compound; space group; functional; out-of-plane (c-axis) ρλ product [10⁻¹⁶ Ω m²]
V2W2CN; I-4m2, No. 119; DFT-r2SCAN; 12.33
HfInZn; P4/nmm; DFT-PBEsol; 18.44